Computed values

At the r2SCAN level, BeMg<sub>3</sub>S<sub>4</sub> in No. 121 shows a formation enthalpy of -1.5 eV atom⁻¹.

At the r2SCAN+rVV10 level, SnHgCu<sub>2</sub>Te<sub>3</sub>S in No. 8 shows a formation enthalpy of -0.2 eV atom⁻¹.

According to r2SCAN, Al<sub>3</sub>Fe<sub>8</sub> in No. 166 has a formation enthalpy of -0.1 eV atom⁻¹.

According to r2SCAN, ZnNi<sub>4</sub>La<sub>2</sub>Si<sub>3</sub> in No. 115 has a formation enthalpy of -0.7 eV atom⁻¹.

At the r2SCAN+rVV10 level, SrLiB<sub>3</sub>S<sub>6</sub> in No. 9 shows a formation enthalpy of -1.0 eV atom⁻¹.

According to HSE06, Zn8Se7S in F-43m has a formation enthalpy of -0.9 eV atom⁻¹.

At the PBEsol level, Sn<sub>23</sub>IrRh<sub>36</sub> in No. 146 shows a formation enthalpy of -0.3 eV atom⁻¹.

According to r2SCAN+rVV10, Cs<sub>2</sub>Se<sub>2</sub> in No. 71 has a formation enthalpy of -1.1 eV atom⁻¹.

According to PBE0, Mg<sub>3</sub>Al<sub>4</sub>Mo(HPO<sub>4</sub>)<sub>4</sub>(PO<sub>4</sub>)<sub>4</sub>·8H<sub>2</sub>O in No. 1 has a formation enthalpy of -2.0 eV atom⁻¹.

According to r2SCAN+rVV10, W<sub>3</sub>TeO<sub>12</sub> in No. 1 has a formation enthalpy of -2.0 eV atom⁻¹.

At the r2SCAN+rVV10 level, Th<sub>2</sub>Sb<sub>3</sub>Se in No. 99 shows a formation enthalpy of -1.2 eV atom⁻¹.

According to r2SCAN, V4GaGeC2 in P-6m2 has a formation enthalpy of -0.6 eV atom⁻¹.

According to r2SCAN+rVV10, PrNaSe<sub>2</sub> in No. 166 has a formation enthalpy of -2.0 eV atom⁻¹.

According to r2SCAN, Al<sub>3</sub>Zr<sub>2</sub>C<sub>4</sub> in No. 194 has a formation enthalpy of -0.6 eV atom⁻¹.

According to r2SCAN, ordered Mg<sub>0.8</sub>Cd<sub>0.2</sub>S in No. 119 has a formation enthalpy of -1.5 eV atom⁻¹.

At the r2SCAN level, RhTaGe in No. 62 shows a formation enthalpy of -0.6 eV atom⁻¹.

According to r2SCAN, NiCoSi in No. 62 has a formation enthalpy of -0.4 eV atom⁻¹.

According to r2SCAN+rVV10, TiMoRe2 in Fm-3m has a formation enthalpy of -0.3 eV atom⁻¹.

At the r2SCAN+rVV10 level, InSrF<sub>5</sub> in No. 15 shows a formation enthalpy of -3.5 eV atom⁻¹.

According to vdW-DF3-opt2, SnBi<sub>4</sub>Te<sub>7</sub> in No. 164 has a formation enthalpy of -0.2 eV atom⁻¹. Measurements on it find a formation enthalpy of -255.8 kJ/mol (298 K, EMF).

At the PBEsol level, Hf<sub>3</sub>CN<sub>2</sub> in No. 71 shows a formation enthalpy of -1.6 eV atom⁻¹.

At the r2SCAN level, TaGa<sub>3</sub>Hg<sub>8</sub>Cu<sub>4</sub>S<sub>16</sub> in No. 82 shows a formation enthalpy of -0.4 eV atom⁻¹.

At the r2SCAN level, Cd<sub>5</sub>Ag<sub>5</sub>Mg<sub>2</sub> in No. 12 shows a formation enthalpy of -0.1 eV atom⁻¹.

According to r2SCAN, Tm<sub>3</sub>NdS<sub>6</sub> in No. 11 has a formation enthalpy of -2.4 eV atom⁻¹.